Simulation summary

## nickel(II) perrhenate (NiRe2O8) in P-3m1, no. 164, atomically thin sheet, 2 layers
rVV10 results
net magnetic moment: 0.18 μB per atom

## Mg3Cd3S2Se4 in Cm, no. 8
HSE06 results
calculated widest gap near the Fermi level: 2.607 eV
calculated gap between filled and empty levels: 2.607 eV

## CaMg2Cu4, (100) film, about 8 Å thick (on the ordered crystal's own axes), with Ni for the outermost Cu
HSE06 results
remark: doubtful
density of states within about 0.2 eV of the Fermi level: 0.382 states/eV per atom

## ZrSn4S2Se8 in P3m1, no. 156, neutral tin vacancy (V_Sn) (site 4 of 4), 45-atom cell, from the pure elements
LDA results
remark: doubtful: it includes the strain energy of another functional's geometry
formation energy: 4.52 eV

## cubic inverse perovskite Ba3SnN, substitutional germanium impurity at the tin site (Ge_Sn), 1 in 8
v2-sregTM results
density of states within about 0.4 eV of the Fermi level: 1.214 states/eV per atom

## (101) Hf2Ti4In2C surface in I4/mmm, no. 139, 19.6 Å film
r²SCAN+SOC results
work function: 4.35 eV

## Pd5PtB4 in C2, no. 5
r²SCAN+rVV10 results
density of states within about 0.4 eV of the Fermi level: 0.151 states/eV per atom

## Zr2RuZn in P4/mmm, (110) surface, 6.9 Å film
HISS results
calculated band gap: 0.00 eV

## Hf2TiPt2NiAl3 in Amm2
HSE06 results
calculated band gap: 0.00 eV

## (11-20) ordered Ga0.4Al0.6As0.4Sb0.6 surface in R3m, no. 160, 4.2 Å film
PET-OMAD-S+D3(BJ) (machine-learned potential) results
surface energy: 0.75 J/m²

## Y3As2Bi in P-3m1, no. 164, neutral bismuth vacancy (V_Bi), 24-atom cell
r²SCAN+SOC results
density of states within about 0.4 eV of the Fermi level: 0.299 states/eV per atom

## (100) Ca2CuFeO3Se surface in P4/nmm, no. 129, 9.5 Å film
HSE06 results
largest spin moment on one atom: 4.048 μB

## ordered LaAgSi0.5Sn0.5 in P3m1, no. 156
PBEsol results
remark: without LO-TO splitting
highest zone-center phonon frequency: 235 cm⁻¹

## (110) Heusler ScPd2In surface, 4.6 Å film
r2SCAN results
density of states within about 0.2 eV of the Fermi level: 0.516 states/eV per atom

## GaAlSeS in P3m1, neutral S-on-Se antisite, 36-atom cell, from the pure elements
r²SCAN+D3(BJ)+SOC results
remark: doubtful: it includes the strain energy of another functional's geometry
formation energy: -0.36 eV

## Nb2CuZn3 in P6_3/mmc, no. 194, substitutional lithium impurity at the zinc site (Li_Zn), 1 in 18
N12 results
density of states within about 0.4 eV of the Fermi level: 0.917 states/eV per atom